Simulation summary

We ran r2SCAN molecular dynamics on one impact of a neutral 15 eV Ar atom on bare a-InGaZnO4 surface (normally incident, offset 0.1 Å from the centre of the widest interatomic gap at the top, straight-line path 1.13 Å from the O 1.8 Å below the top and 1.83 Å from the Zn 2.4 Å below the top, Ts = 0 K) (remark: the total energy wasn't well conserved; one trajectory, not a mean; a learned potential made the glass) and found that its highest single-atom oxygen recoil energy in the target is 4.23 eV, its highest single-atom indium recoil energy in the target is 1.13 eV, its highest single-atom gallium recoil energy in the target is 0.52 eV and its highest single-atom zinc recoil energy in the target is 1.11 eV.